First-principles data

| Crystal | Symmetry | Method | Result |
|---|---|---|---|
| GaF3·3H2O | R3m, #160 | r2SCAN+SOC | spin-orbit-induced spin splitting in the valence band 0.00 meV; spin splitting ΔCB 0.00 meV |
| Ba2ZnTeO6 | R-3m, #166 | r2SCAN+SOC | spin-orbit-induced spin splitting in the valence band 0.00 meV; k-linear spin-splitting coefficient of the valence band 0.00 eV Å; spin splitting ΔCB 0.00 meV; CB spin-splitting coefficient α 0.00 eV Å |
| Sr2Ga2SiO7 | P21 | r2SCAN+SOC | spin-orbit-induced spin splitting in the valence band 5 meV; spin splitting ΔCB 0.00 meV |
| Ba2OSe | Pnma, #62 | r2SCAN+SOC | spin-orbit-induced spin splitting in the valence band 0.00 meV; k-linear spin-splitting coefficient of the valence band 0.00 eV Å; spin splitting ΔCB 0.00 meV; CB spin-splitting coefficient α 0.00 eV Å |